## α-cristobalite SiO$_{2}$(101) surface with 4.9 single silanol groups per nm², band of the C-H stretch of CH2 bonded to C and N (the 2nd highest in wavenumber of 3 such; one mode per cell) at the reacting site after the step O-H* + SiMe3(NC4H8) → O-SiMe2(NC4H8)* + CH4, A$_{cell}$ = 1.6 nm²
PBEsol results
remark: the product may have lower forms
mean length of the stretching bonds: 1.103 Å